Simulation summary

## Co5NbTi4 in P4/mmm, P = 12 GPa
r2SCAN meta-GGA results
calculated band gap: 0.00 eV

## Mg2BeTe2Se in Cm
HSE06 hybrid DFT results
calculated band gap: 2.44 eV

## B4PBiSb2 in Pmm2
HSE12s results
calculated band gap: 0.44 eV

## Cu2AlRh in Pmm2, biaxially strained by -1% in the (001) plane
r2SCAN meta-GGA results
calculated band gap: 0.00 eV

## VNbZnO6 in Cm, +1% strain applied along the [100] axis
M08-HX results
calculated band gap: 7.38 eV

## PCl5 in P21/c
LC-ωPBE results
calculated band gap: 9.65 eV

## AgSbSe in Pnma, +1.6% strain applied along the [001] axis
B3LYP results
remark: doubtful: the run may have ended in a false, metastable or unconverged electronic or spin state
calculated band gap: 0.26 eV

## B5Al3PSb7 in Pmm2, -2.4% uniaxial strain along [100], other dimensions held
HSE06 hybrid DFT results
calculated band gap: 0.00 eV